DFT results

Bi8Ge6O23 in P1 by r²SCAN+rVV10 -> shear elastic modulus 45 GPa, Young's modulus 109 GPa
MnTaO2N in Cc by r²SCAN+rVV10 -> shear elastic modulus 86 GPa, Young's modulus 224 GPa
SrZr3N4 in C2/m by r2SCAN meta-GGA -> shear elastic modulus 138 GPa, Young's modulus 333 GPa
Cs2NaTaTe4 in P-1 by r²SCAN+rVV10 -> shear elastic modulus 5 GPa, Young's modulus 12 GPa
TaRu in P4/mmm by r2SCAN meta-GGA -> shear elastic modulus 81 GPa, Young's modulus 220 GPa; vs experiment: Young's modulus = 250 GPa (L1_0)
CsHf4Ge4Te4 in Cmmm by r²SCAN+rVV10 -> shear elastic modulus 28 GPa, Young's modulus 69 GPa
Bi4Si3Se12 in I-43d by r2SCAN meta-GGA -> shear elastic modulus 15 GPa, Young's modulus 36 GPa
Ca2MnSnO6 in P2_1/c by r²SCAN+U -> shear elastic modulus 98 GPa, Young's modulus 248 GPa
Co2WAl in Fm-3m by r2SCAN meta-GGA -> shear elastic modulus 117 GPa, Young's modulus 302 GPa
LuAl23B48 in P6/mmm by r2SCAN meta-GGA -> shear elastic modulus 124 GPa, Young's modulus 305 GPa
Zn12InHfTi4O7N11 in Pc by r2SCAN meta-GGA -> shear elastic modulus 51 GPa, Young's modulus 137 GPa
Hf4PbC3Bi in P2/m by r2SCAN meta-GGA -> shear elastic modulus 34 GPa, Young's modulus 86 GPa
BaCu in P6_3/mmc by GGA-PBEsol -> shear elastic modulus 9 GPa, Young's modulus 23 GPa
kesterite Cu2CdGeS4 by r²SCAN+rVV10 -> shear elastic modulus 29 GPa, Young's modulus 77 GPa
GdMgBO4 in Pnma by r2SCAN meta-GGA -> shear elastic modulus 67 GPa, Young's modulus 172 GPa
CsLa4As2Te3 in R-3m by r2SCAN meta-GGA -> shear elastic modulus 25 GPa, Young's modulus 63 GPa